First-principles data

formula, space group, case, method, cell volume per atom [A^3/atom]
MnPtNi4, "Cmmm, #65", uniaxial strain ∥ [100]: -1.5%, PBEsol, 11.5
Hf2Mo3VC6, "P3m1, #156", -, r2SCAN, 10.7
Sc2InAl3N6, "P3m1, #156", -, r2SCAN+rVV10, 10.0
LaHg3Al, "I4mm, #107", -, r2SCAN+SOC, 23.8
MgCuInSn, P3m1, -, PET-MAD-S 1.6 (machine-learned potential), 21.9
MgZnO2, "P-3m1, #164", uniaxial strain ∥ [0001]: +1%, PBEsol, 9.6
Mg2HgZn2Se5, "I-4m2, #119", P = 1 GPa, PBEsol, 24.6
La2AsTe, "P4/mmm, #123", -, MS0, 31.5